- polar orthorhombic (Pca21) ZrO2 with Ce on 6.25% of the cation sites, (111) film at -2% biaxial strain, one quasi-random Zr30Ce2O64 cell, uniform polarization reversal with oxygen crossing the cation planes, through Pbcm: DFT-LDA (remark: the same calculation in r2SCAN+rVV10 missed its lab check; real films switch at far lower fields) homogeneous-switching coercive field from the path's steepest slope, forward 15.4 MV/cm, backward-switching intrinsic Ec, from the steepest gradient of the energy–polarization path 14.0 MV/cm
- H2S adsorbed on bare TiC(100), coverage 0.82 per nm², intact: rev-vdW-DF2 (remark: the same calculation in r2SCAN+rVV10 missed its lab check; at best metastable, as a reacted form is lower in r2SCAN+rVV10) adsorption energy (negative if bound) -0.52 eV